Computed values

compound	space group	case	theory	remark	result
tetragonal UIr2Ge2	I4/mmm	under biaxial strain of +2% in the (001) plane	HSE06	not the ground state	electronic density of states near the Fermi level (within about 0.2 eV) 0.352 states/eV per atom; spin polarization ratio near the Fermi energy 31.16 %; largest local spin magnetic moment μ_spin 2.731 μ_B
trigonal NiAuAgSn2	P3m1	-	PBEsol	-	electronic density of states near the Fermi level (within about 0.2 eV) 0.317 states/eV per atom
tetragonal CoRu2Ni	P4/mmm	-	LDA	-	electronic density of states near the Fermi level (within about 0.2 eV) 1.453 states/eV per atom; ⟨vF⟩ 3.079 10⁵ m/s; spin polarization ratio near the Fermi energy -4.23 %; largest local spin magnetic moment μ_spin 0.622 μ_B
tetragonal FeAuPdMn	I-4m2	-	LDA	-	electronic density of states near the Fermi level (within about 0.2 eV) 1.049 states/eV per atom; ⟨vF⟩ 2.045 10⁵ m/s; spin polarization ratio near the Fermi energy 57.95 %; largest local spin magnetic moment μ_spin 3.348 μ_B